DFT results

formula, functional, remark, optical dielectric constant, static dielectric constant (electronic + ionic)
"a-Ta–Ga–Hf–O (17.9 at.% Ta, 9.6 at.% Ga, 4.5 at.% Hf and 68.1 at.% O)", r²SCAN+rVV10, a learned potential made the glass, 3.94, 15.5
"a-In–Sn–O (26.8 at.% In, 11 at.% Sn and 62.2 at.% O)", r²SCAN+rVV10, a learned potential made the glass, 4.46, 15.4
amorphous Zr60Nb40 oxide, r²SCAN+rVV10, a learned potential made the glass, 4.86, 25.7
a-GaGeTeSe (atomic ratio Ga:Ge:Te:Se = 18:35:26:21), r²SCAN+rVV10, a learned potential made the glass, 13.1, 21.4
amorphous Si39Y36Al25 oxynitride with 20% N, r²SCAN+rVV10, a learned potential made the glass, 3.35, 11.4
a-SiSbSe (atomic ratio Si:Sb:Se = 25:15:60), r²SCAN+rVV10, a learned potential made the glass, 6.11, 8.84
amorphous Hf53Al19Nb17Zr11 oxide, r²SCAN+rVV10, a learned potential made the glass, 4.31, 18.2
"a-Si–Li–B–O (21 at.% Si, 13.6 at.% Li, 6.6 at.% B and 58.8 at.% O)", r²SCAN+rVV10, a learned potential made the glass, 2.27, 5.18
"a-Si–Sr–Al–O (21.4 at.% Si, 9 at.% Sr, 7.1 at.% Al and 62.5 at.% O)", r²SCAN+rVV10, a learned potential made the glass, 2.45, 6.82
a-GeSiTeSe (atomic ratio Ge:Si:Te:Se = 29:13:42:16), r²SCAN+rVV10, a learned potential made the glass, 11.4, 18.3
amorphous Si59Al24Ba17 oxide, r²SCAN+rVV10, a learned potential made the glass, 2.46, 7.36
a-SiAsTe (atomic ratio Si:As:Te = 33:9:58), r²SCAN+rVV10, a learned potential made the glass, 8.93, 13.4
"a-Al–Ta–Zr–Si–O (13.4 at.% Al, 12.4 at.% Ta, 6 at.% Zr, 1.7 at.% Si and 66.5 at.% O)", r²SCAN+rVV10, a learned potential made the glass, 3.73, 13.5
a-GeSbSe (atomic ratio Ge:Sb:Se = 13:5:82), r²SCAN+rVV10, a learned potential made the glass, 7.26, 10.9
"a-Hf–La–Si–O (26.2 at.% Hf, 6.5 at.% La, 1.7 at.% Si and 65.6 at.% O)", r²SCAN+rVV10, a learned potential made the glass, 4.28, 21.2
"a-In–Sn–Ga–O (19.9 at.% In, 12.7 at.% Sn, 4.9 at.% Ga and 62.5 at.% O)", r²SCAN+rVV10, a learned potential made the glass, 4.29, 15.8